Ba2TiSnO6 (space group Fm-3m) by GGA-PBEsol (remark: doubtful: the cell and its end members may not have kept one structure) -> alloy formation enthalpy from the Pm-3m parent compounds BaSnO3 and BaTiO3 -8.418 meV/atom